When the point defect Zr(Sc) (3-fold site) in Sc4InN3 (P63/mmc, No. 194) (1 of 24 replaced) is calculated with r2SCAN+rVV10, the average DOS within approximately ±0.4 eV of the Fermi level is 0.250 states/eV per atom.
We ran r2SCAN+rVV10 on the point defect Pt(Ni) in CaNi4Ga8 (C2/m, No. 12) (1 of 8 replaced) and found that its average DOS within approximately ±0.4 eV of the Fermi level is 0.334 states/eV per atom.
We ran DFT (PBEsol) on the point defect v(N)⁰ (site 2 of 3) in Ta4Nb4CN3 (P3m1, No. 156) (simulation box of 48 atoms) and found that its average DOS within approximately ±0.4 eV of the Fermi level is 0.480 states/eV per atom.
We ran hybrid DFT (HSE06) on La5Ag3 (P4/mmm, No. 123) and found that its average DOS within approximately ±0.4 eV of the Fermi level is 1.012 states/eV per atom.
When Ti4SnC2P (P-6m2, No. 187) is calculated with DFT (PBEsol), the average DOS within approximately ±0.4 eV of the Fermi level is 0.401 states/eV per atom.
When the point defect Al(Pt) in YPt2Pd (P4/mmm, No. 123) (1 of 16 replaced) is calculated with DFT (PBEsol), the average DOS within approximately ±0.4 eV of the Fermi level is 0.480 states/eV per atom.
When HfTiAl2 (P4/mmm) is calculated with hybrid DFT (HSE06), the average DOS within approximately ±0.4 eV of the Fermi level is 0.554 states/eV per atom.
When Re substituting for Pd (site 1 of 2) in D022 TaPd3 (I4/mmm) (1 in 27) is calculated with TM, the average DOS within approximately ±0.4 eV of the Fermi level is 0.464 states/eV per atom.
We ran DFT (r2SCAN) on the point defect Hg(Zn) (site 1 of 3) in MgLa2Pt3Zn4 (C222, No. 21) (1 of 12 replaced) and found that its average DOS within approximately ±0.4 eV of the Fermi level is 0.494 states/eV per atom.
When Pt5Se6Te4 (P-3m1, No. 164) is calculated with DFT (LDA), the average DOS within approximately ±0.4 eV of the Fermi level is 0.368 states/eV per atom.
We ran BLYP on HfTiGe (P4/nmm, No. 129) and found that its average DOS within approximately ±0.4 eV of the Fermi level is 0.783 states/eV per atom.
We ran rVV10 on the point defect Re(Ti) in 1T-titanium(IV) selenide (25% Re doping) and found that its average DOS within approximately ±0.4 eV of the Fermi level is 0.590 states/eV per atom.
We ran SOGGA11 on Sb substituting for Ir in Nb3Ir (Pm-3n) (12.5% Sb) and found that its average DOS within approximately ±0.4 eV of the Fermi level is 0.792 states/eV per atom.
We ran r2SCAN-L on the point defect H(i)⁰ in CaLaN4 (C2, No. 5) (simulation box of 24 atoms) and found that its average DOS within approximately ±0.4 eV of the Fermi level is 0.456 states/eV per atom.
When the point defect P(N) (4-fold site) in Ba5NbN4F2 (Amm2, No. 38) (1 of 16 replaced) is calculated with DFT (r2SCAN) (remark: doubtful: the average over energy may be far from the value at the Fermi level itself, and can even change the other way), the average DOS within approximately ±0.4 eV of the Fermi level is 0.173 states/eV per atom.
We ran DFT (r2SCAN) on the point defect v(Ag)⁰ in Y2CrAgC (P4/mmm, No. 123) (simulation box of 30 atoms) and found that its average DOS within approximately ±0.4 eV of the Fermi level is 0.438 states/eV per atom, its spin polarisation in the vicinity of the Fermi level is -8.21 %, its cell spin magnetic moment is 16.8 μ_B and its maximum spin magnetic moment on a single atom is 2.524 μ_B.